Calculated properties

the reaction Rh(C2H4)2(Cp)* → Rh(C2H4)2* + (Cp)* on Rh(111) precovered with 12.7 H per nm² (in-plane cell area 1.57 nm²) was studied in harmonic transition-state theory on RPBE//rev-vdW-DF2 (remark: any barrier to entering the layer is left out; DFT didn't follow the whole path; the saddle is mainly another motion than the bond's breaking; may be too fast, as any rise to the separated fragments isn't counted), where its log₁₀ of the reaction probability per gas-surface collision at 300 °C, without blocking by the layer equals -15.4.

*N2H4 → *NH2NH + *H on CH2CHCH2*-precovered Mo(110), 2.7 CH2CHCH2* nm⁻² (in-plane cell area 1.12 nm²) was studied in harmonic transition-state theory on optB88-vdW//rev-vdW-DF2 (remark: the same calculation in rev-vdW-DF2 missed its lab check on clean surfaces' barriers; any barrier to entering the layer is left out), where its log₁₀ of the reaction probability per gas-surface collision at 300 °C, without blocking by the layer equals 0.0.

the reaction Ir(EtCp)(cod)* → Ir(cyclo[C(CHCH3)CHCHCHCH])(cod)* + H* on Ir(111) precovered with 3.7 NH per nm² (1.61 nm² cell, cod: 1,5-cyclooctadiene) was studied in harmonic transition-state theory on rev-vdW-DF2 (remark: this method missed its lab check on clean surfaces' barriers; the search may have missed a lower arrangement of the layer; any barrier to entering the layer is left out; may be too fast, as any rise to the separated fragments isn't counted), where its log₁₀ of the reaction probability per gas-surface collision at 300 °C, without blocking by the layer equals -3.3.

the reaction Ru(acac)2(CO)2* → Ru(acac)(CO)2* + acac* on Ru(0001) precovered with 1.3 acac per nm² (1.59 nm² cell, acac: acetylacetonate) was studied in harmonic transition-state theory on RPBE//rev-vdW-DF2 (remark: the barrier may be too high, as the path starts above the reactants' lowest state; any barrier to entering the layer is left out; the saddle is mainly another motion than the bond's breaking; may be too fast, as any rise to the separated fragments isn't counted), where its log₁₀ of the reaction probability per gas-surface collision at 300 °C, without blocking by the layer equals -22.2.